Simulation summary

Calculations on H trapped at a vacancy of V in VN in P-6m2 (H next to 1 N) with DFT (r2SCAN) yield a closest H-N contact of 1.05 Å, a shortest distance from H to the ideal lattice position of a remaining N atom of 1.02 Å and an off-centre distance of H from the nearest V vacancy site of 1.1 Å. Calculations on H migration by the interstitial mechanism in TaN in P-6m2 (at the highest saddle for diffusion along [001], H next to 1 N) with DFT (r2SCAN) yield a closest H-N contact of 1.11 Å, a distance between the H atom and the closest N site of the perfect lattice of 1.12 Å and a hydrogen hopping distance of 2.89 Å.